| Crystal | Symmetry | Method | Remark | Energy of mixing from Mo3VS2Se6 and Mo3VTe2Se6 in the Pm structure [meV/atom] |
|---|---|---|---|---|
| Mo₃VTeSSe₆ | Pm, no. 6 | r2SCAN-L | doubtful: it includes the strain energy of another functional's geometry | -8.376 |